Computed values

DFT (PBEsol) run on HfSiC2 [Cm], +1.2% shear strain between [001] and [010] finished: mean distance to the nearest neighbour = 1.966 Å, shortest distance from Si to its first shell of neighbours = 1.845 Å, longest distance from Si to its first shell of neighbours = 1.990 Å
r2SCAN meta-GGA run on Al5 B2 N7 [No. 160], with the lattice vectors of Ga5B2N7 finished: mean distance to the nearest neighbour = 1.784 Å, mean distance from the Al site to its 4 nearest neighbours = 1.897 Å
DFT (PBEsol) run on Al1 N3 Zr4 [No. 194], with the lattice vectors of Ti4AlN3 finished: mean distance to the nearest neighbour = 2.184 Å, mean distance from the Zr site to its first shell of neighbours = 2.126 Å
DFT (PBEsol) run on FeNiB [Fmmm], +3% uniaxial strain along [001], other dimensions held finished: mean distance to the nearest neighbour = 2.123 Å, shortest distance from Fe to its first shell of neighbours = 2.185 Å, longest distance from Fe to its first shell of neighbours = 2.718 Å
DFT (PBEsol) run on HfZrO4 [P-4m2], +3.6% shear strain between [001] and [110] finished: mean distance to the nearest neighbour = 2.063 Å, shortest distance from Hf to its first shell of neighbours = 2.056 Å, longest distance from Hf to its first shell of neighbours = 2.066 Å
DFT (PBE) run on Au1 In1 La1 [No. 189], with the lattice vectors of LaRhIn finished: mean distance to the nearest neighbour = 2.945 Å, mean distance from the Au site to its 9 nearest neighbours = 3.017 Å
DFT-LDA run on Mn1 Ni1 [No. 166], (0001) biaxial strain, ε_∥ = +3%, ε_⊥ = 0 finished: mean distance to the nearest neighbour = 2.463 Å, shortest distance from Mn to its first shell of neighbours = 2.463 Å, longest distance from Mn to its first shell of neighbours = 2.472 Å
DFT (PBEsol) run on Ag3AsS3 [R3c], +3% uniaxial strain along [0001], other dimensions held finished: mean distance to the nearest neighbour = 2.351 Å, shortest distance from As to its first shell of neighbours = 2.302 Å, longest distance from As to its first shell of neighbours = 2.302 Å
DFT (PBE) run on Ni2 O5 Sr3 [No. 71], (100) biaxial strain, ε_∥ = +2.4%, ε_⊥ = 0 finished: mean distance to the nearest neighbour = 2.149 Å, shortest distance from Ni to its first shell of neighbours = 1.949 Å, longest distance from Ni to its first shell of neighbours = 1.974 Å
DFT-LDA run on O2 V1, 2D sheet finished: mean distance to the nearest neighbour = 1.905 Å, height between the outermost atoms = 1.976 Å, lattice constant a = 2.821 Å, mean distance from the O site to its 3 nearest neighbours = 1.905 Å
DFT (PBEsol) run on Co1 F4 Ni1 [No. 14], under uniaxial strain of -2.25% in the [010] direction, other dimensions fixed finished: mean distance to the nearest neighbour = 1.965 Å, shortest distance from Ni to its first shell of neighbours = 1.972 Å, longest distance from Ni to its first shell of neighbours = 1.989 Å
r2SCAN meta-GGA run on Ba3 O9 Ta1 Ti2 [No. 123], (001) biaxial strain, ε_∥ = +2%, ε_⊥ = 0 finished: mean distance to the nearest neighbour = 2.177 Å, shortest distance from Ta to its first shell of neighbours = 1.987 Å, longest distance from Ta to its first shell of neighbours = 2.057 Å
DFT (PBE) run on Mn1 Rb2 S2 [No. 72], with the lattice vectors of Rb2MnSe2 finished: mean distance to the nearest neighbour = 2.896 Å, mean distance from the S site to its 2 nearest neighbours = 2.482 Å
DFT (PBEsol) run on In3GaSe3S, sheet, -1.5% biaxial strain in its plane finished: mean distance to the nearest neighbour = 2.506 Å, height between the outermost atoms = 5.301 Å, shortest distance from Se to its first shell of neighbours = 2.479 Å, longest distance from Se to its first shell of neighbours = 2.654 Å
r2SCAN meta-GGA run on B4 La1 Ru6 Th1 [No. 191], (10-10) biaxial strain, ε_∥ = -3%, ε_⊥ = 0 finished: mean distance to the nearest neighbour = 2.294 Å, shortest distance from Ru to its first shell of neighbours = 2.159 Å, longest distance from Ru to its first shell of neighbours = 2.169 Å
DFT (PBE) run on Hf6S10TeSe, sheet, +3% biaxial strain in its plane finished: mean distance to the nearest neighbour = 2.592 Å, height between the outermost atoms = 3.303 Å, shortest distance from Te to its first shell of neighbours = 2.926 Å, longest distance from Te to its first shell of neighbours = 2.941 Å